Task: estimate the r²SCAN result for K2MgH3F (Immm, #71) (under 1.5 GPa).
Answer: largest F–ligand distance in the first coordination shell 2.009 Å and volume change -4.615 %

Q: What does r2SCAN+D3(BJ) give for MgNbVO2F8 (Cm, #8)?
A: The largest F–ligand distance in the first coordination shell is 1.993 Å.

Q: What does HSE06 give for NaLi2MoF6 (R-3, #148) (under uniaxial strain of +3% in the [0001] direction, other dimensions fixed) (remark: doubtful: two programs disagree under PBEsol)?
A: The largest F–ligand distance in the first coordination shell is 2.497 Å.

Q: What does HSE06 give for TlSbF4 (C2, #5) (ε_biax = -2% in the (001) plane)?
A: The largest F–ligand distance in the first coordination shell is 2.079 Å.

Task: estimate the PBEsol result for AgVF6 (C2/m, #12) (uniaxial strain ∥ [010]: +2%).
Answer: largest F–ligand distance in the first coordination shell 1.794 Å and mean transverse strain ε_trans -1.043 %

Q: What does r2SCAN+D3(BJ) give for F (C2/m, #12) (under 3 GPa) (remark: doubtful)?
A: The largest F–ligand distance in the first coordination shell is 1.397 Å and the volume change is -18.25 %.

Task: estimate the HSE06 result for K2CoF2Br2 (C2/m) (+1% biaxial strain in the (001) plane).
Answer: largest F–ligand distance in the first coordination shell 1.925 Å and perpendicular strain ε⊥ along the (001) normal -0.848 %

Q: What does r²SCAN give for InMoO4F (C2/m)?
A: The largest F–ligand distance in the first coordination shell is 2.123 Å.